With r2SCAN-D4//ωB97X-D3(BJ), we obtain for the gas-phase electron–MnO(OH) collision process yielding the Mn(OH)⁺ fragment ion, a neutral O atom and 2 free electrons (remark: not checked against measurements) a minimum energy thermochemically required for the reaction at 0 K of 12.01 eV.